Computed values

Task: estimate the rev-vdW-DF2 result for CH₂C(CH)CH₂O* on Ru(101̄5).
Answer: net Bader charge on the adsorbate -1.10 e, work function change on adsorption (one adsorbate per 1.35 nm²) -0.29 eV and highest harmonic wavenumber of the adsorbate 3015 cm-1

Q: What does rev-vdW-DF2 give for Mo(C₂H₅)F₄* on Mo(110) (remark: some starts fell apart, so it may be short-lived)?
A: The net Bader charge on the adsorbate is -1.56 e, the work function change on adsorption (one adsorbate per 1.12 nm²) is 0.49 eV and the highest harmonic wavenumber of the adsorbate is 3005 cm-1.

Q: What does rev-vdW-DF2 give for Rh(CH3C(O)CHC(CH2)O)(C2H4)2 adsorbed on Rh(111)?
A: The net Bader charge on the adsorbate is -0.37 e, the work function change on adsorption (one adsorbate per 1.57 nm²) is -0.91 eV and the highest harmonic wavenumber of the adsorbate is 3115 cm-1.

Q: What does r2SCAN+rVV10 give for Hf(OEt)4 adsorbed on α-cristobalite SiO2(101) with 2.4 OSiMe3 and 2.4 OH per nm² (molecular adsorbate, areal density 0.61 nm⁻²) (remark: one of several forms of this termination)?
A: The net Bader charge on the adsorbate is 0.03 e and the vacuum level shift on adsorption is -0.34 eV.